First-principles data

Within DFT (PBEsol), a neutral Al-on-Mg antisite in MgInAl [I4mm] (27-atom cell, from the pure elements) (remark: doubtful) is found to have a formation enthalpy of 0.36 eV.
Within DFT (r2SCAN), the point defect V_Zn⁰ (site 1 of 5) in MgZn₅S₃Te₃ [P3m1] (relative to the pure elements, supercell of 36 atoms) is found to have a formation enthalpy of 2.61 eV.
The point defect V_Hf⁰ (site 2 of 3) in Hf₅TiN₆ [P2/m] (relative to the pure elements, supercell of 24 atoms) was studied in hybrid DFT (HSE06) (remark: doubtful: it includes the strain energy of another functional's geometry), where its formation enthalpy equals 1.70 eV.
Within DFT (PBEsol), a neutral Cu-on-Sn antisite (5-fold site) in Au2CuSn4 [C2/m] (28-atom cell, from the pure elements) is found to have a formation enthalpy of 1.31 eV.
Within PET-MAD-S 1.6 (machine-learned potential), the point defect V_Ta⁰ (next to 12 Ta and 2 W) in Ta₅W [Cmmm] (supercell of 24 atoms, under tantalum-rich conditions) is found to have a formation enthalpy of 3.32 eV.
Within DFT (r2SCAN), the point defect Pdᵢ⁰ in CaPd₂Au₁₀ [P-1] (relative to the pure elements, supercell of 26 atoms) is found to have a formation enthalpy of 0.68 eV.
The point defect V_Ti⁰ in lithium titanium pyrophosphate (LiTiP₂O₇) [P2₁] (relative to the pure elements, supercell of 44 atoms) was studied in MS-PBEl (remark: doubtful: it includes the strain energy of another functional's geometry), where its formation enthalpy equals 4.55 eV.
Within optB88-vdW, the point defect V_Te⁰ in RbSbTe₂ [R-3m] (relative to the pure elements, supercell of 28 atoms) (remark: doubtful: it includes the strain energy of another functional's geometry) is found to have a formation enthalpy of 2.13 eV.
The point defect V_O⁰ in La₂Y₄Sn₃O₂ [I4/mmm] (relative to the pure elements, supercell of 33 atoms) was studied in DFT (r2SCAN), where its formation enthalpy equals 6.90 eV.
The point defect V_Ti⁰ (site 2 of 2) in HfNbTi₂O₈ [Pmm2] (relative to the pure elements, supercell of 24 atoms) was studied in DFT (PBEsol), where its formation enthalpy equals 9.54 eV.
A neutral Os vacancy in OsClBr3 [Cc] (30-atom cell, from the pure elements) was studied in mBEEF (remark: doubtful: it includes the strain energy of another functional's geometry), where its formation enthalpy equals 0.43 eV.
Within r2SCAN+D4, the point defect V_Ga⁰ (12-fold site) in LaCu₄Ga₆ [P-6m2] (relative to the pure elements, supercell of 33 atoms) is found to have a formation enthalpy of 0.73 eV.
A neutral Rh vacancy (site 2 of 4) in Ta2MoRh9 [P4/mmm] (48-atom cell, from the pure elements) was studied in SevenNet-l3i5 (machine-learned potential), where its formation enthalpy equals 1.80 eV.
Within PET-OMAD-S (machine-learned potential), the point defect V_Ta⁰ (next to 2 Mo and 6 W) in Ta₆W₅Mo [Immm] (relative to the pure elements, supercell of 24 atoms) is found to have a formation enthalpy of 4.79 eV.
Within hybrid DFT (HSE06), the point defect Hᵢ⁰ in ScGaAlN₃ [Cmc2₁] (relative to the pure elements, supercell of 24 atoms) (remark: doubtful: it includes the strain energy of another functional's geometry) is found to have a formation enthalpy of 2.12 eV.
Within MACE-MPA-0 (machine-learned potential), the point defect Hᵢ⁰ in Tl₂HgSiTe₄ [I-42m] (relative to the pure elements, supercell of 32 atoms) is found to have a formation enthalpy of 0.40 eV.
The point defect V_Sr⁰ in SrIn₅ [P6/mmm] (supercell of 36 atoms, under strontium-rich conditions) was studied in DFT (PBEsol) (remark: doubtful), where its formation enthalpy equals 2.20 eV.
Within vdW-DF2, the point defect Tiᵢ⁰ in TiNi₃Si₄ [Pm] (relative to the pure elements, supercell of 32 atoms) (remark: doubtful: it includes the strain energy of another functional's geometry) is found to have a formation enthalpy of 1.07 eV.
The point defect Mgᵢ⁰ in MgCu₂SiS₂Se₂ [C2] (relative to the pure elements, supercell of 32 atoms) was studied in DFT (PBEsol), where its formation enthalpy equals 0.96 eV.
Within DFT (r2SCAN), the point defect V_Ag⁰ (next to 2 Ag, 3 Hf and 6 Zn) in HfAgZn [P-62m] (relative to the pure elements, supercell of 27 atoms) is found to have a formation enthalpy of 0.92 eV.
Within DFT (r2SCAN), a neutral Ni-on-Fe antisite in Fe2Pt3Ni3 [Pmmm] (32-atom cell, from the pure elements) is found to have a formation enthalpy of 0.69 eV.
Within DFT (r2SCAN), the point defect V_Pd⁰ (next to 4 Cu, 4 Pd and 4 Sn) in Pd₄Cu₃Sn₂ [C2/m] (relative to the pure elements, supercell of 36 atoms) is found to have a formation enthalpy of 1.17 eV.
The point defect V_Al⁰ in Ga₂AlPSb₂ [I-4m2] (relative to the pure elements, supercell of 30 atoms) was studied in DFT-LDA (remark: doubtful: it includes the strain energy of another functional's geometry), where its formation enthalpy equals 2.32 eV.
The point defect V_Pd⁰ in Ca₂Pt₃PdAl₄ [P-4m2] (relative to the pure elements, supercell of 40 atoms) was studied in r2SCAN+D3(BJ), where its formation enthalpy equals 1.21 eV.